Simulation summary

Ni2Pt2GeSi3 (space group Pm, monoclinic) by RPBE (remark: doubtful: the k-mesh, or the interpolation on it, may be too coarse) → mean density of states in a window of roughly ±0.2 eV centred on EF 0.305 states/eV per atom
In2GaTe2Se (space group P3m1, trigonal) by DFT (LDA) → mean density of states in a window of roughly ±0.2 eV centred on EF 0.393 states/eV per atom
Ge2Si5C (space group Pmm2, orthorhombic), applied [010]–[001] shear of +5.4% by rev-vdW-DF2 → mean density of states in a window of roughly ±0.2 eV centred on EF 0.043 states/eV per atom
TaSi3C4 (space group P3m1, trigonal), uniaxially strained by +0.8% along [0001] by DFT (r2SCAN) → mean density of states in a window of roughly ±0.2 eV centred on EF 0.301 states/eV per atom
MoPAs (space group Cm, monoclinic), uniaxially strained by +0.8% along [100] by rSCAN → mean density of states in a window of roughly ±0.2 eV centred on EF 0.272 states/eV per atom
Co2Ag2In3Al3 (space group Pm, monoclinic), under biaxial strain of -4.5% in the (001) plane by DFT-PBEsol → mean density of states in a window of roughly ±0.2 eV centred on EF 0.400 states/eV per atom, mean in-plane normal stress in the tension-positive convention -5.730 GPa
Nb3V3As2 (space group R32, rhombohedral) by DFT-PBE (remark: doubtful) → mean density of states in a window of roughly ±0.2 eV centred on EF 0.565 states/eV per atom
CuGe2TiO5 (space group P3m1), on the lattice of CuGe2SnO5 by DFT (LDA) → mean density of states in a window of roughly ±0.2 eV centred on EF 0.332 states/eV per atom
Cd5SeTe4 (space group I4/mmm, tetragonal) by rev-vdW-DF2 → mean density of states in a window of roughly ±0.2 eV centred on EF 0.465 states/eV per atom, G_Hill 22.39 GPa, E_VRH 58.61 GPa, elastic constant C11 79.75 GPa, elastic constant C12 44.87 GPa, elastic constant C13 30.45 GPa
AlCu (space group P4/nmm) by WC → mean density of states in a window of roughly ±0.2 eV centred on EF 0.242 states/eV per atom, ΔE relative to the CsCl-type structure 25.43 meV per atom
GaAlNAs (space group Pmm2, orthorhombic) by DFT (r2SCAN) → mean density of states in a window of roughly ±0.2 eV centred on EF 0.084 states/eV per atom
Ag3AuCu2Sn2 (space group Amm2, orthorhombic), -2.25% biaxial strain in (001), no Poisson relaxation by DFT-PBEsol → mean density of states in a window of roughly ±0.2 eV centred on EF 0.255 states/eV per atom, mean in-plane normal stress in the tension-positive convention -6.075 GPa